Simulation summary

Crystal	Space group	System	Method	Result	lab value
monoclinic InSe	C2/m	sheet, 3 layers	HSE06@PBE	calculated direct gap E$_{g}$,dir 2.164 eV	bulk InSe (rhombohedral, R3m): smallest direct gap = 1.35 eV
HfZrCN	R3m	-	r²SCAN	DOS within ~0.2 eV of E$_{F}$ 0.235 states/eV per atom; average electron speed at the Fermi level 8.800 10⁵ m/s	-